Computed values

According to HSE, the Pd5Ag2 (001) surface [C2/c, #15] (7.1-Å-thick slab) has a work function of 4.6 eV.

At the N12 level, the V3Mo2Cr4 (10-10) surface [P-3m1, #164] (10.8-Å-thick slab) shows a work function of 3.7 eV.

According to DFT-LDA, the (110) surface of IrRhCoAl3 [P4mm] (4.2 Å film) has a work function of 4.9 eV.

At the HSEsol level, the WRh3 (001) surface [Pmmn, #59] (14.2-Å-thick slab) shows a work function of 5.1 eV.

According to r²SCAN+D3(BJ), an isolated sheet of TaSe2 has a work function of 5.5 eV.

At the r²SCAN level, the YScIrZn (110) surface [F-43m, #216] (9.5-Å-thick slab) shows a work function of 3.4 eV.

According to GGA-PBEsol, the BaCaSi (100) surface [Pnma, #62] (12.7-Å-thick slab) has a work function of 3.6 eV.

At the SOGGA level, the Co3Zn (110) surface [P4/mmm, #123] (7.1-Å-thick slab) shows a work function of 4.7 eV.

According to r²SCAN+rVV10, an isolated sheet of Ta2ReS5Se [Cm, #8] (1 layer thick) (remark: doubtful) has a work function of 6.1 eV.

At the HISS level, the (100) surface of NbW4Mo [Cmm2] (9.5 Å film) shows a work function of 3.9 eV.

At the GGA-PBEsol level, the RuCo5Al6 (010) surface [Cmmm, #65] (12.1-Å-thick slab) shows a work function of 4.9 eV.

At the OFR2 level, the ZrRhGe (010) surface [Pnma, #62] (8.0-Å-thick slab) shows a work function of 4.3 eV.

At the GGA-PBEsol level, the TaNbNi (100) surface [Fddd, #70] (6.3-Å-thick slab) shows a work function of 4.4 eV.

At the HSE level, the (10-10) surface of TaIrRh [P63/mmc] (15.2 Å film) shows a work function of 3.9 eV.

At the HSE level, the Y2RhNiAl (100) surface [Imm2, #44] (6.2-Å-thick slab) shows a work function of 3.3 eV.

At the HSE level, the YScTe (100) surface [P4/nmm, #129] (10.5-Å-thick slab) shows a work function of 3.3 eV.

According to r²SCAN, the TiCu4 (001) surface [Pnma, #62] (12.8-Å-thick slab) has a work function of 4.8 eV.

At the HSE level, the YAlC (110) surface [Cmcm, #63] (6.5-Å-thick slab) shows a work function of 3.1 eV.

According to r²SCAN+D4, the Ag7In6 (10-11) surface [R-3m, #166] (9.6-Å-thick slab) has a work function of 4.2 eV.

At the GGA-PBEsol level, the (10-10) surface of CoNiGe [P-62m] (11.4 Å film) (remark: doubtful) shows a work function of 5.0 eV.

At the GGA-PBEsol level, a slab model of the (010) surface of PtNi2 (roughly 11 Å in thickness, outermost Ni sites occupied by Co) shows a work function of 5.3 eV.

In the lab, Sn (I41/amd) shows a work function of 4.38 eV (average of many determinations). According to HSE, the (110) surface of Sn [Pa-3] (4.2 Å film) (remark: doubtful: the cells may differ in a second way, such as a distortion that only some of them made, so their differences needn't come from the stated change) has a work function of 4.6 eV.

According to GGA-PBEsol, the (10-10) surface of Mn5Ni [P-62m] (7.4 Å film) (remark: doubtful) has a work function of 3.8 eV.

According to DFT-LDA, the LaNi4Si2 (101) surface [I4/mcm, #140] (10.3-Å-thick slab) has a work function of 3.6 eV.

According to r²SCAN+rVV10, the CaMgNi2In4 (010) surface [Amm2, #38] (6.3-Å-thick slab) has a work function of 3.9 eV.

According to r²SCAN+D3(BJ)-ATM, the PdAuIn4 (101) surface [P4/mmm, #123] (14.9-Å-thick slab) has a work function of 4.1 eV.

According to optB88-vdW, the ordered Hf0.5Zr0.5Ga (001) surface [I-4m2, #119] (10.1-Å-thick slab) (remark: doubtful) has a work function of 3.4 eV.

According to r²SCAN+D3(BJ)-ATM, the Sc3IrO (10-10) surface [R-3c, #167] (5.3-Å-thick slab) has a work function of 3.1 eV.

At the GGA-PBEsol level, the ScPtAg (001) surface [P4/nmm, #129] (8.7-Å-thick slab) shows a work function of 4.7 eV.

According to GGA-PBEsol, the (001) surface of MgNb2S4 [Pnnm] (5.0 Å film) has a work function of 4.5 eV.

At the HISS+SOC level, the TaNi4Al5 (101) surface [P4/mmm, #123] (11.2-Å-thick slab) shows a work function of 4.4 eV.

At the HSE level, a slab model of the (100) surface of SrIrNiSb2 (approximately 11 Å thick, indexed in the unit cell of the ordered structure) shows a work function of 4.1 eV.